Compound	System	Theory	Result
the transition state of the gas-phase ligand exchange SiH2(CH3)(N(CH3)2) + SiH4 → SiH3N(CH3)2 + SiH3CH3	singlet path	ωB97X-D3(BJ)	magnitude of the imaginary frequency 482 cm-1; Si-Si distance (additional bond between the two reactants) 2.58 Å; Si-Si Mayer bond order (additional bond between the two reactants) 0.31; total Hirshfeld charge on the first reactant's atoms 0.07 e
the first transition state in the aqueous cleavage of the W-O bond of WO2(OH)-OWO2OH (a cluster model of WO3) by NH2OH (by its O)	3 further explicit waters, etchant at 1 mol/L, a path on which the metal first binds the new group; at this point: W-O forms and H transfer	B3LYP-D4/C-PCM	magnitude of the imaginary frequency 302 cm-1; W-O distance (forming bond) 2.525 Å; angle between the forming bond and the bond to the leaving group 76 degrees
activated complex through which SiH$_3$OCH$_3$ and BH$_3$ exchange ligands in the gas phase to form SiH$_4$ and BH$_2$OCH$_3$	reaction path with 2S+1 = 1	ωB97X-D3(BJ)	magnitude of the imaginary frequency 197 cm-1; Si-B distance (additional bond between the two reactants) 2.34 Å; Si-B Mayer bond order (additional bond between the two reactants) 0.23; total Hirshfeld charge on the first reactant's atoms 0.09 e
transition state of the gas-phase protolysis Ru(C2H5)Cp(CO)2 + CH3SH → Ru(CH3S)Cp(CO)2 + C2H6	reaction path with 2S+1 = 1	ωB97X-D3(BJ)	magnitude of the imaginary frequency 942 cm-1; Ru-H distance (additional bond between the two reactants) 1.91 Å; Ru-H Mayer bond order (additional bond between the two reactants) 0.19; total Hirshfeld charge on the first reactant's atoms 0.46 e
transition state of the gas-phase silylation Pt(CH3)2(cod) + Si2Cl6 → Pt(SiCl3)(CH3)(cod) + SiCl3CH3	singlet path, step 2 of 2; cod: 1,5-cyclooctadiene	ωB97X-D3(BJ)	magnitude of the imaginary frequency 22 cm-1; Pt-Si distance (additional bond between the two reactants) 2.41 Å; Pt-Si Mayer bond order (additional bond between the two reactants) 0.60; C-Si distance (additional bond between the two reactants) 2.75 Å; C-Si Mayer bond order (additional bond between the two reactants) 0.14; total Hirshfeld charge on the first reactant's atoms 0.31 e
transition state of the gas-phase ligand exchange SiF4 + Si(CH3)3(N(CH3)2) → SiF3N(CH3)2 + SiF(CH3)3	reaction path with 2S+1 = 1	ωB97X-D3(BJ)	magnitude of the imaginary frequency 136 cm-1; total Hirshfeld charge on the first reactant's atoms -0.21 e
W(CH$_3$O)F$_5$ + CH$_3$OH → W(CH$_3$O)$_2$F$_4$ + HF TS (protolysis, gas phase)	reaction path with 2S+1 = 1	ωB97X-D3(BJ)	magnitude of the imaginary frequency 242 cm-1; total Hirshfeld charge on the first reactant's atoms -0.05 e
transition state of the gas-phase ligand exchange Ta(N(CH3)2)5 + SiH2Cl2 → TaH(N(CH3)2)4 + SiHCl2N(CH3)2	singlet PES, step 1/2	ωB97X-D3(BJ)	magnitude of the imaginary frequency 56 cm-1; total Hirshfeld charge on the first reactant's atoms 0.01 e